When Cs2CdPbI6 (Fm-3m) is calculated with DFT (LDA), the frequency of the lowest Γ-point optical mode (negative values denote imaginary frequencies) is -30.27 cm-1.
When AgCuAl (P3m1) is calculated with MACE-MPA-0 (machine-learned potential), the frequency of the lowest Γ-point optical mode (negative values denote imaginary frequencies) is 77.39 cm-1.
When NiSi2 (nickel disilicide) (Fm-3m) is calculated with DFT (LDA), the frequency of the lowest Γ-point optical mode (negative values denote imaginary frequencies) is 319.2 cm-1.
When W2MoSi6 (C222) (+1% biaxial strain in the (001) plane) is calculated with PET-OMAD-S+D3(BJ) (machine-learned potential), the frequency of the lowest Γ-point optical mode (negative values denote imaginary frequencies) is 149.9 cm-1.
When Na6CSe (P-6m2) is calculated with MACE-MPA-0 (machine-learned potential), the frequency of the lowest Γ-point optical mode (negative values denote imaginary frequencies) is -61.08 cm-1.
When InBSb2 (P-4m2) is calculated with DFT-PBEsol, the frequency of the lowest Γ-point optical mode (negative values denote imaginary frequencies) is 33.42 cm-1.
We ran PBE+D3 on ZnAl (R-3m) (+2% biaxial strain in the (0001) plane) and found that its frequency of the lowest Γ-point optical mode (negative values denote imaginary frequencies) is 109.0 cm-1.
When a nanosheet of InTe (indium monotelluride) (-1% equibiaxial in-plane strain) is calculated with PW91, the frequency of the lowest Γ-point optical mode (negative values denote imaginary frequencies) is 27.14 cm-1.
When Sr2Ca2Bi2O (Imm2) is calculated with DFT-PBE, the frequency of the lowest Γ-point optical mode (negative values denote imaginary frequencies) is 48.17 cm-1.
When AuAg2In (P3m1) is calculated with PET-OMat-S (machine-learned potential), the frequency of the lowest Γ-point optical mode (negative values denote imaginary frequencies) is 47.73 cm-1.
We ran MACE-MPA-0 (machine-learned potential) on In2NP (P-4m2) (fixed In2NAs cell) and found that its frequency of the lowest Γ-point optical mode (negative values denote imaginary frequencies) is 79.66 cm-1.
We ran rev-vdW-DF2 on WMoSe4 (P-6m2) ((0001)-plane biaxial strain: +2%, cell clamped out of plane) and found that its frequency of the lowest Γ-point optical mode (negative values denote imaginary frequencies) is 22.11 cm-1.
We ran DFT-PBEsol on L12 Ni3Mn and found that its frequency of the lowest Γ-point optical mode (negative values denote imaginary frequencies) is 221.2 cm-1.
When HgZnTe2 (R3m) (+3% biaxial strain parallel to (0001)) is calculated with Stillinger-Weber (force field), the frequency of the lowest Γ-point optical mode (negative values denote imaginary frequencies) is 43.55 cm-1.
We ran DFT-PBEsol on α-silicon nitride (-1.6% biaxial strain parallel to (0001)) and found that its frequency of the lowest Γ-point optical mode (negative values denote imaginary frequencies) is 188.2 cm-1 and its orientationally averaged electronic relative permittivity εr,∞ is 4.312. In the lab, unstrained Si3N4 (amorphous) shows an electronic permittivity of 3.8.
When CaHfAs2 (R-3m) is calculated with MACE-MPA-0 (machine-learned potential), the frequency of the lowest Γ-point optical mode (negative values denote imaginary frequencies) is 114.7 cm-1.